Simulation summary

[hybrid DFT (HSE06)] Ge2SiO6 in Ibam: formation enthalpy = -2.1 eV/atom